Simulation summary

[r2SCAN+rVV10] initially bare rutile GeO2(110), after replacing 2.8 O per nm² by S, 1.07 nm² cell (remark: from a provisional projection; sensitive to the slab's thickness): baseline mean ICOHP per surviving Ge–O back bond, prior to modification, surface Ge that goes on to bond 1 added S = -5.20 eV, ICOHP_avg,after of retained Ge–O back bonds for surface Ge coordinated by 1 added S = -5.16 eV